Within HSE12s, Sr3In2O5Se [P4/mmm] is found to have a bulk modulus of 91 GPa. Within HSE06, TiOsTl2 [F-43m] is found to have an electronic density of states near the Fermi level (within about 0.2 eV) of 0.491 states/eV per atom and an average Fermi velocity of 3.430 10⁵ m/s.